formula & symmetry & case & method & remark & total magnetic moment per cell [μB] & maximum atom-resolved spin moment [μB] \\
\hline
Cd3AsCl2Br & Pm, No. 6 & substitutional sulfur impurity at the chlorine site (2-fold site), site fraction 1/8 & mBEEF & doubtful & 0.333 & 0.041 \\
Ga5Al3TeSe7 & P3m1, No. 156 & substitutional antimony impurity at the selenium site (site 4 of 7), dopant: Sb, 3.57% & TASK & doubtful: the moment doesn't fit the electron count, so bands are partly filled on this k-mesh & 0.778 & 0.119 \\
ZnSnSi2O7 & C2/c, No. 15 & neutral zinc on the tin site, 44 atoms/cell & r2SCAN+D3(BJ)-ATM & - & 2 & 0.234 \\
MgGa2SnN4 & Pm, No. 6 & neutral magnesium on the tin site, 32 atoms/cell & LDA & doubtful: the moment doesn't fit the electron count, so bands are partly filled on this k-mesh & 1.854 & 0.599 \\
chalcopyrite AgInS2 & - & substitutional vanadium impurity at the silver site, dopant: V, 10% & r²SCAN & doubtful: the moment doesn't fit the electron count, so bands are partly filled on this k-mesh & 3.729 & 2.635 \\
Mg2ZrTiO6 & P4mm, No. 99 & substitutional vanadium impurity at the titanium site, site fraction 1/4 & SCAN+rVV10 & - & 0.999 & 0.991 \\
ε-FeSi & - & substitutional zinc impurity at the silicon site, site fraction 1/16 & GGA-PBEsol & doubtful: the moment doesn't fit the electron count, so bands are partly filled on this k-mesh & 2.506 & 0.650 \\
Hg2Zn5S6Te & R3m & F substituting for S (site 2 of 6), 1 in 18 & GGA-PBEsol & doubtful: the moment doesn't fit the electron count, so bands are partly filled on this k-mesh & 0.551 & 0.041 \\